{"compound": "monoclinic Al2Cu2SbPCl2", "space_group": "C2, no. 5", "system": "-1.6% biaxial strain parallel to (100)", "method": "HSE06", "theoretical direct gap Eg,dir [eV]": 2.237}
{"compound": "tetragonal intermetallic AgCuSn", "space_group": "I4/mmm, no. 139", "system": "uniaxially strained by +1% along [110]", "method": "PBE", "density of electronic states g(E) within roughly 0.2 eV on either side of the Fermi level [states/eV per atom]": 0.342, "E_strained − E_unstrained [meV per atom]": 0.429, "tension-positive uniaxial stress [GPa]": 0.580}
{"compound": "tetragonal barium hafnium zirconium oxide (Ba2HfZrO6)", "space_group": "P4/mmm, no. 123", "system": "uniaxially strained by +2.25% along [001]", "method": "PBE", "theoretical direct gap Eg,dir [eV]": 3.572}
{"compound": "trigonal niobium molybdenum nitride (NbMoN2)", "space_group": "P-3m1, no. 164", "method": "PBEsol", "volume [Å^3/atom]": 10.2}
{"compound": "orthorhombic GaInAsP", "space_group": "Pmn2_1, no. 31", "method": "PET-OMat-S (machine-learned potential)", "Hill shear modulus [GPa]": 33.43, "Hill-averaged Young's modulus [GPa]": 84.47}
{"compound": "hexagonal CaHBr", "space_group": "P6_3/mmc, no. 194", "method": "PBE", "remark": "without LO-TO splitting", "highest-frequency Γ mode without LO–TO splitting [cm⁻¹]": 952}
{"compound": "cubic intermetallic Fe7Pd", "space_group": "Im-3m, no. 229", "method": "MACE-MPA-0 (machine-learned potential)", "ΔHf [eV per atom]": 0.06}
{"compound": "HfCr2N3", "space_group": "I4/mmm", "method": "LDA", "theoretical band gap [eV]": 0.00}
{"compound": "cubic vanadium iron nitride (VFe3N)", "space_group": "Pm-3m, no. 221", "method": "SevenNet-l3i5 (machine-learned potential)", "polycrystalline longitudinal sound velocity [km s⁻¹]": 5.417, "transverse elastic wave velocity in the polycrystal [km s⁻¹]": 2.660, "elastic-constant Debye temperature TD [K]": 410.6}
{"compound": "orthorhombic ordered PdSn0.5Si0.5", "space_group": "Pmn2_1, no. 31", "method": "PET-MAD-S 1.6 (machine-learned potential)", "remark": "without LO-TO splitting", "highest-frequency Γ mode without LO–TO splitting [cm⁻¹]": 345}
{"compound": "half-Heusler BiNiSc", "system": "-2.4% biaxial strain parallel to (001)", "method": "r²SCAN", "E_strained − E_unstrained [meV per atom]": 16.28, "average in-plane stress (tensile positive) [GPa]": -5.561}
{"compound": "trigonal Sn3Mg3S5Se", "space_group": "P3m1, no. 156", "method": "PET-OMAD-S (machine-learned potential)", "ΔHf [eV per atom]": -0.91}